Calculated properties

bilayer of H-WSTe (S-W-Te from the bottom) on MoSe2 with its upper layer shifted 1/6 of the cell's long diagonal from AbA AcA stacking, sites lettered from the bottom, anions in capitals, strained to a common lattice, AbA BaB is at 1/3 by r2SCAN+rVV10 (remark: not checked against measurements) -> relative energy with respect to AbA BaB stacking 45.89 meV per unit cell, vdW gap d_vdW (atomic plane to atomic plane) 3.498 Å, electrostatic potential step Δφ across the slab (vacuum above minus below) 1432.6 mV
V_N near the Si4O5N2/Si(001) interface, z = 0.1 Å into a-Si4O5N2 (z = 0 at interface 2), bonding neighbors: 3 Si by HSE06 (remark: one site in one model; the defect moves or rebonds away from this site; includes a wider rearrangement of the stack; this method missed its lab check; includes rebonding) -> 1D configuration coordinate offset ΔQ, charge states +1/-1 8.1 amu^½ Å
amorphous form of In2O3, In atom (bonded to 5 O; to 6 O without the defect; 2.59 Å from the defect) at an O vacancy (charge +2; the missing O was bonded to 4 In; nearest metals In at 1.9 Å, In at 2.3 Å, In at 2.6 Å, In at 2.8 Å and In at 3.0 Å) by r2SCAN (remark: such values missed their lab check, which had only other elements; a learned potential made the glass) -> ¹¹⁵In nuclear quadrupole coupling constant (C_Q) -159 MHz, electric field gradient asymmetry parameter 0.72
elemental silicon (Si), substitutional B adjacent to the C interstitial, charge 0, C2v symmetry, local vibrational mode: the 3rd highest of 4, an asymmetric Si-B-Si stretch by RPBE at r2SCAN's lattice -> harmonic vibrational frequency (64-site supercell, single k-point) 671 cm⁻¹
the gas-phase dissociation TeHF⁻ → TeF⁻ + H by ωB97M-V//ωB97X-D3(BJ) (remark: not checked against measurements) -> dissociation energy at 0 K 1.66 eV
surface reaction CH3C(C)CH2_ads → CH3C(C)CH_ads + H_ads on single-crystal Ni(111) by optB88-vdW//rev-vdW-DF2 (remark: the same calculation in rev-vdW-DF2 missed its lab check) -> energy barrier for the surface reaction from the adsorbed initial state 0.56 eV
Pca21-phase Hf0.5Zr0.5O2 with aluminum on 6.25% of its cation sites, 1.56% of its O sites vacant to compensate and a further 3.12% vacant without compensation, no applied stress, one quasirandom Hf15Zr15Al2O61 supercell, single-domain homogeneous reversal, Pbcm-mediated, O crossing from one side of the cation planes to the other by PBEsol (remark: not checked against measurements) -> polarization reversal barrier 138.6 meV per formula unit, total energy change on polarization reversal with the dopant configuration frozen 34.1 meV per formula unit, c-axis spontaneous polarization, half the polarization change on switching 69.6 μC cm⁻²
single V adatom on the Si-terminated (10-10) surface of C40-VSi2, as-cleaved surface cell kept, top atoms shifted to the lowest minimum found by RPBE (remark: the same calculation in r2SCAN missed its lab check on pure metals' adatoms; its lowest form is Si vacancy plus Si adatom plus V adatom; a lower path may exist; uses lower magnetic states in which it wasn't relaxed; this form of the face wouldn't be stable in equilibrium; the path runs obliquely to this direction) -> energy barrier to migration parallel to [010] 1.52 eV, diffusion activation energy Q = E_f + E_m along [010], stoichiometric crystal at 300 °C 2.40 eV, energy difference ΔE (saddle point minus unreconstructed defect) for the [010] migration path 1.40 eV, energy barrier to migration at right angles to [010] 1.52 eV, effective diffusion barrier across [010], formation energy plus migration barrier, stoichiometric crystal at 300 °C 2.40 eV, energy difference ΔE (saddle point minus unreconstructed defect) for the path across [010] 1.40 eV
hexagonal Al5W (P6_322, #182), (0001) slab, outer planes as cut: Al2W/Al3/Al2W/Al3 at depths of 0.0/2.2/4.4/6.6 Å by r2SCAN+rVV10//rev-vdW-DF2 (remark: not checked against measurements) -> surface energy γ (at mid-range chemical potentials) 2.37 J m⁻²
A-lanthanum(III) oxide, missing O atom, charge +1, spin 1/2, on the O site with 6 La at a mean 2.73 Å, about D3d symmetry, nucleus: O with 6 La at 2.69 to 2.76 Å, 5.11 Å from the atom with the most spin, mean of 2 alike by HSE06 -> principal component of A(¹⁷O) with the smallest absolute value -0.45 MHz, ¹⁷O HFC principal value A_ii (second largest in magnitude) -0.45 MHz, ¹⁷O A-tensor eigenvalue of largest magnitude -0.66 MHz, core spin-polarisation contribution to A_iso(¹⁷O) -0.03 MHz
the gas-phase dissociative electron attachment e⁻ + CHF2CN → CF2CN + H⁻, parent molecule: difluoroacetonitrile by CCSD(T)//ωB97X-D3(BJ) (remark: not checked against measurements) -> thermodynamic threshold energy at 0 K 3.44 eV
solid Ag(C10H10F7O2)(PEt3) (C10H10F7O2 has SMILES CC(C)(C)C(=O)C=C([O-])C(F)(F)C(F)(F)C(F)(F)F), molecular crystal, space group Pbcn, 8 formula units per primitive cell by rev-vdW-DF2 (remark: this method missed its lab check on differences between like compounds; this functional's sublimation energies depend on the pseudopotentials) -> static-lattice sublimation energy 140.8 kJ/mol, molar enthalpy of sublimation at T = 298 K 137.2 kJ/mol, cohesive energy of the crystal relative to unrelaxed molecules 156.1 kJ/mol, monomer relaxation energy E(optimized) − E(crystal geometry) -15.2 kJ/mol
heavily doped InGaZnO4 (R3m) in which 1.4×10²¹ tin atoms per cm³ replace 11.1% of the gallium atoms, crystal with separate Ga and Zn layers, neutral dopants in a periodic supercell, undoped r2SCAN lattice parameters, without SOC by r2SCAN (remark: not checked against measurements) -> ΔE_VBM (doped minus undoped, host cores aligned) -0.037 eV, band-unfolding weight of the VBM state 97 %, Sn-projected weight of the valence-band edge 0.1 %, dopant-induced CB edge shift (host-core reference) -0.184 eV, spectral weight retained by the conduction band edge 98 %, atom-projected weight of Sn at the conduction band edge E_C 4.9 %
yttrium–tungsten neutral-atom pair in isolation, lowest state identified, atoms colliding head-on, vs. initial relative kinetic energy by scalar-relativistic CCSD(T) (remark: not checked against measurements; lacks spin-orbit coupling, which matters here) -> classical turning point at 3 eV 1.774 Å, classical turning point at 10 eV 1.615 Å, classical turning point at 30 eV 1.419 Å, classical turning point at 100 eV 1.170 Å
the aqueous conversion of [Sn(H3SiO4)(H2O)4]⁺ (roughly square pyramidal, singlet, ligand bound by 1 O, protonated at O ×3) to [Sn(H3SiO4)(H2O)3]⁺ (seesaw, singlet, ligand bound by 1 O, protonated at O ×3), balanced by liquid water; ligand, in any protonation state: silicate by LC-ωPBE-D3(BJ)/SMD//B3LYP-D4 with no outer waters (remark: not checked against measurements) -> ΔG° at 25 °C -14.0 kJ/mol
cubic platinum (Pt) (Fm-3m, #225), substitutional Ti on the Pt site at the 1/2⟨110⟩ 60° dislocation, dislocation with b = 1/2⟨110⟩ lying along ⟨110⟩ in the (111) slip plane, defect–image distance 8.3 Å along the line by PBEsol -> nearest-neighbor distance of Ti at the dislocation core 2.67 Å, Löwdin atomic charge of Ti at the dislocation core 0.35 e, lowest-energy site to core center distance 5.3 Å, percentage excess in Voronoi volume at its preferred site in the pristine core -1.1 %